* Hf₃TaSn₂B₄ (space group P3m1, No. 156): PBEsol formation energy -0.75 eV atom⁻¹
* InGaAl₂Sb₄ (space group R3m, No. 160): r2SCAN+rVV10 formation energy -0.21 eV atom⁻¹
* CaLaH₅ (space group R-3m, No. 166): r2SCAN formation energy -0.65 eV atom⁻¹
* In₂MoS₂ (space group P3m1, No. 156): r2SCAN+rVV10 formation energy -0.57 eV atom⁻¹
* Na₄H₂O (space group R-3m, No. 166): rev-vdW-DF2 formation energy -0.67 eV atom⁻¹
* FeB-type YNi: r2SCAN formation energy -0.37 eV atom⁻¹
* BaHgOTe (space group Cmc21): vdW-DF-cx formation energy -1.29 eV atom⁻¹
* CaCo2O4 (space group P21/m): r2SCAN+U formation energy -1.88 eV atom⁻¹
* lithium niobate-type ZnGeO₃: HSE06 formation energy -1.57 eV atom⁻¹
* GeBrF (space group P21/c): r2SCAN+rVV10 formation energy -1.37 eV atom⁻¹
* Sr3Ir4Sb4 (space group I-43m): PBE formation energy -0.46 eV atom⁻¹
* ThTeSe (space group Pnma): r2SCAN+rVV10 formation energy -1.82 eV atom⁻¹
* Ti₄Ir₃Al (space group Im-3m, No. 229): PBE formation energy -0.65 eV atom⁻¹
* Li₇Ba₂Pd (space group R3m, No. 160): r2SCAN formation energy -0.10 eV atom⁻¹
* Mg₂PdAl (space group P6₃/mmc, No. 194): PBEsol formation energy -0.50 eV atom⁻¹
* LiMnAs (space group P4/nmm, No. 129): r2SCAN+rVV10 formation energy -0.70 eV atom⁻¹
* PdSeS (space group P3m1, No. 156): r2SCAN+rVV10 formation energy -0.28 eV atom⁻¹
* La2HgO2S2 (space group P42/nmc): HSE06 formation energy -2.42 eV atom⁻¹
* Na2NiF6 (space group Fm-3m): r2SCAN+U formation energy -2.29 eV atom⁻¹
* NiIrH6 (space group P-1): r2SCAN formation energy 0.16 eV atom⁻¹
* Zr2TiSi (space group I-4): PBE formation energy -0.47 eV atom⁻¹
* CsCu₂S₂ (space group I4/mcm, No. 140): r2SCAN+rVV10 formation energy -0.63 eV atom⁻¹
* RbScCl₂F₂ (space group P4/mmm, No. 123): r2SCAN formation energy -3.21 eV atom⁻¹
* Cs2PbAs2 (space group Ibam): r2SCAN+rVV10 formation energy -0.45 eV atom⁻¹